- elemental tin in I4_1/amd, β-Sn structure, shear on the (010) plane in the [001] direction, all other stress components relaxed: DFT-r2SCAN distance between the Sn-Sn neighbours that the load stretches most (at 0% shear strain) 3.050 Å, distance between the Sn-Sn neighbours that the load stretches most (at 1.4% shear strain) 3.056 Å, distance between the Sn-Sn neighbours that the load stretches most (at 3.5% shear strain) 3.064 Å, distance between the Sn-Sn neighbours that the load stretches most (at 5.2% shear strain) 3.075 Å, distance between the Sn-Sn neighbours that the load stretches most (at 6.1% shear strain) 3.083 Å, distance between the Sn-Sn neighbours that the load stretches most (at 7% shear strain) 3.093 Å